Compound; Case; Method; Remark; Result
the bcc Mo(110) / about 10 Å of melt-quenched Ta2N / bcc Mo(110) junction; the lowest in energy of 3 small samples, listed from the bottom up, close-packed rows parallel; DFT-PBEsol; "the same calculation in r2SCAN missed its lab check; a learned potential made the glass; the film has reacted with the leads"; "rigid work of separation (at the weakest rigid cut) 5.27 J/m²; relaxed work of separation (at the weakest rigid cut) 4.09 J/m²; rigid work of separation (between the lower Mo and the Ta2N) 5.79 J/m²; rigid work of separation (between the Ta2N and the upper Mo) 6.33 J/m²"
polar orthorhombic (Pca21) Hf0.5Zr0.5O2 with Gd on 12.5% of the cation sites and compensating vacancies on 3.12% of the O sites; stress-free, one quasi-random Hf14Zr14Gd4O62 cell, single domain, axis 1 the long one and 3 along the polarization as counted from fluorite; DFT-HSE06; not checked against measurements; "piezoelectric constant d33 -0.5 pm/V; piezoelectric constant d31 0.6 pm/V; piezoelectric constant d32 -2.8 pm/V; piezoelectric constant d15 2.6 pm/V; piezoelectric constant d24 8.5 pm/V; piezoelectric constant d33,f of a clamped film (along c) -1.32 pm/V"